Computed values

the reaction CH3CH(CH)NCHCNC(CH3)CH3* → CH3C(CH3)NCCHN* + CH3CHCH* on Co/Si-terminated CoSi2(110)
functional: harmonic transition-state theory on r²SCAN+rVV10//rev-vdW-DF2
remark: the same calculation in rev-vdW-DF2 missed its lab check on barriers
log10 of the forward rate constant in s⁻¹ (200 °C): 6.0
log10 of the forward rate constant in s⁻¹ (300 °C): 7.3
log10 of the forward rate constant in s⁻¹ (400 °C): 8.3
log10 of the backward rate constant in s⁻¹ (300 °C, per site at unit coverages): 2.5